harmonic transition-state theory on RPBE//rev-vdW-DF2 run on the reaction SiH3I* → SiH2I* + H* on Si-terminated ZrSi2(021) (axes c < a < b) (remark: a pose with a barely broken bond is lower) finished: log10 kb (s⁻¹ per site, unit coverages) at 300 °C = 0.6
r2SCAN run on amorphous Ga-Zn oxide (Ga:Zn = 2:1), Ga atom (bonded to 4 O; 2.70 Å from the defect) at an O vacancy holding one H (charge -1; as H on metal; the missing O was bonded to 3 Ga; nearest metals Ga at 1.2 Å, Ga at 1.8 Å, Ga at 2.8 Å, Ga at 2.9 Å and Zn at 3.5 Å) (remark: not checked against measurements; a learned potential made the glass; metals trap two of the electrons; without the cell's charged background, about 0.2 eV higher per unit of positive charge; with the core hole its sign may differ) finished: initial-state Ga 1s core-level shift (CLS) from the mean Ga binding energy in the defect-free film = 0.21 eV, ΔEB(Ga 1s, initial state) with respect to the same site in the defect-free cell = 0.13 eV
r²SCAN+rVV10 run on a shorted capacitor of polar (Pca21) Hf0.5Zr0.5O2 (001) between Ti-ended TiN(111) electrodes, 8 cation planes thick, ordered alloy, rock-salt TiN strained to fit the film, abrupt single-domain model, polarization counted from cubic fluorite, polarized from bottom to top, with one added O atom between cation planes 4 and 5 from the bottom, one per 79 Å², neutral cell, planes counted from the interface that the polarization points away from (remark: not checked against measurements; the added atom left the layer that it was put in; the film became distorted at an interface) finished: energy shift of the bands in cation layer 7 upon defect formation (EF set to zero) = -0.12 eV, energy shift of the bands in cation layer 8 upon defect formation (EF set to zero) = -0.02 eV
TASK on r²SCAN geometries run on O-substituted 4H-SiC (P63mc, dopant concentration 7.6×10²⁰ cm⁻³, 1.56% of C positions), periodically repeated neutral dopants, k site coordinated by 4 Si, r2SCAN lattice constants of the pristine host, site symmetry m, no SOC (remark: not checked against measurements; another form is close in energy, and other methods may prefer it) finished: calculated average in-gap impurity band energy relative to the VBM = 1.16 eV, calculated lower edge of the in-gap impurity band relative to the VBM = 0.99 eV, calculated in-gap impurity band maximum above the valence band edge = 1.23 eV, occupancy of the in-gap impurity band = 100 %, O site-projected character of the impurity band (IB) within the bandgap = 18 %, contribution of the atoms neighboring O to the in-gap impurity band = 37 %